crystal & case & theory & remark & formation energy (charge +2) [eV] \\
\hline
defect of charge +2 consisting of holes self-trapped as a peroxide in an amorphous oxide of indium, gallium and zinc in the atomic ratio 1:1:2 & on atoms within a few Å of an O site at the top of the valence band, originally bonded to Zn at 1.93 Å, Zn at 1.97 Å, Zn at 1.98 Å, Zn at 2.04 Å, Fermi level at the conduction band minimum, against the perfect film & HISS & a learned potential made the glass; not checked against measurements, and a related check on crystals missed; one site in one model & 4.45 \\